First-principles data

## gaseous GeH3F
ωB97X-D3(BJ) results
net dipole moment: 2.18 D

## yttrium [P6_3/mmc], cleavage fracture on (10-11) planes, cleaved between atomic layers spaced 2.32 Å apart
r²SCAN results
remark: a lower, probably false magnetic state was set aside
traction at a rigid opening displacement of 0.15 Å: 3.14 GPa
traction at a rigid opening displacement of 0.3 Å: 5.44 GPa
traction at a rigid opening displacement of 0.45 Å: 7.03 GPa
traction at a rigid opening displacement of 0.6 Å: 8.02 GPa
traction at a rigid opening displacement of 0.8 Å: 8.67 GPa
traction at a rigid opening displacement of 0.96 Å: 8.80 GPa

## divanadium nitride [P-31m], solute Pt atoms, rich limits from the elemental reference phases or the onset of spontaneous vacancy formation, neglecting secondary compound phases
PBEsol on r²SCAN geometries results
remark: not checked against measurements
equilibrium activation energy for diffusion by the interstitial mechanism, relative to its most stable site (V-rich limit): 4.20 eV
equilibrium activation energy for diffusion by the interstitial mechanism, relative to its most stable site (N-rich limit): 5.88 eV

## Ga-Zn-O in the amorphous phase (Ga:Zn at. ratio 1:1), O atom (bonded to 3 Ga; 3.24 Å from the defect) at an O vacancy with one H 2.8 Å away (charge -1; as H on metal; the missing O was bonded to 2 Ga and 1 Zn; the metals nearest to the vacant site are Ga at 1.5 Å, Zn at 1.9 Å, Ga at 2.1 Å, Zn at 3.3 Å and Ga at 3.4 Å)
r²SCAN results
remark: such values missed their lab check; a learned potential made the glass; metals trap two of the electrons
C_Q (e²qQ/h) of ¹⁷O: 5.73 MHz
asymmetry parameter of the nuclear quadrupole interaction: 0.45

## reaction of adsorbed cyclo[C(CHC)CH(O)CHCHCH] with adsorbed O to adsorbed cyclo[C(CHC)CH(O)CHCCH] and OH on Rh(100)
r²SCAN+rVV10//rev-vdW-DF2 results
remark: the same calculation in rev-vdW-DF2 missed its lab check
activation energy relative to the separately adsorbed reactants: 1.49 eV

## vanadium aluminum carbide [P6_3/mmc], O interstitial (O_{i}), in equilibrium with O2 at 1 bar, compound phases excluded
r²SCAN results
remark: not checked against measurements; beyond the dilute limit, so only a formal value
log₁₀ ceq (dissolved O atoms per host atom, T = 100 °C): 39.4
log₁₀ ceq (dissolved O atoms per host atom, T = 400 °C): 19.4
log₁₀ ceq (dissolved O atoms per host atom, T = 800 °C): 10.2

## the aqueous oxidation of the Ge-Ge bond of GeH2(GeH3)-GeH3 (a cluster model of germanium) by H2O2, no further explicit waters, etchant at 1 mol/L, one-step oxidation
ωB97M-V/SMD//B3LYP-D4 results
remark: this method missed its lab check; the change with temperature is unreliable; a closed shell was kept, though an open one is lower; B3LYP-D4 and ωB97M-V disagree, so the saddle may be misplaced; probably too high, as this functional overestimates saddles with a long O-O bond; ωB97M-V's barriers for Ge and SiGe are far above those from measured etch rates
overall free-energy barrier ΔG‡ (80 °C, largest climb from the reactants or any earlier minimum): 195.5 kJ mol⁻¹
decadic logarithm of the Eyring–Polanyi rate per bond in s⁻¹ at 80 °C with etchant at 1 mol dm⁻³: -16.0

## the sublimation Li2(C11H25N2Si)2(s) → Li2(C11H25N2Si)2(g) (C11H25N2Si has SMILES CC(C)[N-][Si](C)(C)CN1CCCCC1), molecular crystal, space group C2/c, 2 formula units per primitive cell
r²SCAN-D4//rev-vdW-DF2 results
remark: the same calculation in rev-vdW-DF2 missed its lab check on differences between like compounds
static-lattice sublimation energy: 138.6 kJ mol⁻¹
enthalpy of sublimation at 298 K, estimated as the static sublimation energy minus 2RT: 133.7 kJ mol⁻¹
van der Waals (D4) contribution to the static-lattice sublimation energy: 97.8 kJ mol⁻¹